Calculated properties

According to rev-vdW-DF2 on r2SCAN+rVV10 geometries, the reaction B-N + HBr → B-Br + H-N of one molecule with one B-N bond in a-BN with sp² hybridization (local geometry of one site picked for a low-energy final state: 1.48 Å bond from the attacked B (3 N ligands) to the leaving N (bound to 3 B, angles to the bond 102° and 143°)) (remark: the same calculation in r2SCAN+rVV10 missed its lab check on reaction energies; the glass is a bond-switching model; other bonds change too; the molecule splits at another bond first) has a reaction energy (from the free gas and the empty glass, negative if favourable) of -2.00 eV.

At the RPBE//rev-vdW-DF2 level, the H-transfer step from adsorbed CH₃N(C)CH₂CNCH to the Co(0001) surface, CH₃N(C)CH₂CNCH* → CH₃N(C)CH₂CNC* + H* (remark: not checked against measurements) shows a reaction energy (each species adsorbed separately) of -0.24 eV.

At the rev-vdW-DF2 level, the reaction Ru(cyclo[CCHCHCHCHCH])(chd)* → Ru(chd)* + cyclo[CCHCHCHCHCH]* on Al/Ru-terminated RuAl(110) (chd: 1,3-cyclohexadiene) (remark: this method puts whole depositions too far uphill; an adsorbate's ring lies on the surface, and has nearly left its metal) shows a reaction energy (each species adsorbed separately) of 0.40 eV.

According to HSE06-D3(BJ)//r2SCAN+rVV10, the reaction O-Ti(NMe2)3* → O-TiH(NMe2)2* + MeN=CH2 (β-hydride elimination; following O-H* + Ti(NMe2)4 → O-Ti(NMe2)3* + HNMe2; the grafted Ti is bonded to one O of the surface) on hydroxylated anatase TiO₂(001) surface with a terminal OH density of 4.7 nm⁻² (lateral cell area of 1.28 nm²) (remark: not checked against measurements; the starting surface has a lower form) has a reaction energy (to the separated products) of 2.64 eV, a reaction energy (to the separated products, at the best site found) of 2.30 eV, a reaction energy (to the adsorbed products, before desorption) of 1.80 eV and a desorption energy of the gaseous product of 0.84 eV.

According to rev-vdW-DF2, the H-transfer step from adsorbed CHCHCCHCCH to the Ir(100) surface, CHCHCCHCCH* → CHCHCCHCC* + H* (remark: not checked against measurements) has a reaction energy (each species adsorbed separately) of 0.18 eV.

At the rev-vdW-DF2 on r2SCAN+rVV10 geometries level, the reaction Al-O + HCl → Al-Cl + H-O of one molecule with one Al-O bond in Al₂SiO₅ glass (one typical reaction site, bond length 1.81 Å, first shell of the attacked Al: 4 O, of the leaving O: 1 Si and 2 Al at 112° and 122° to the bond) (remark: the same calculation in r2SCAN+rVV10 missed its lab check on reaction energies; a learned potential made the glass; other bonds change too; the search is unsure in glasses with a metal) shows a reaction energy (from the free gas and the empty glass, negative if favourable) of 1.36 eV.

According to rev-vdW-DF2, the reaction HCN* → CN* + H* on Al-terminated D023-ZrAl3(110) (remark: not checked against measurements) has a reaction energy (each species adsorbed separately) of 0.35 eV.

At the rev-vdW-DF2 level, the dissociation of adsorbed HCOOH into adsorbed COOH and H on the Rh(111) surface precovered with 1.9 MeCp ligands per nm² (lateral cell area: 1.57 nm²) (remark: not checked against measurements) shows a reaction energy (each species adsorbed separately) of -0.78 eV.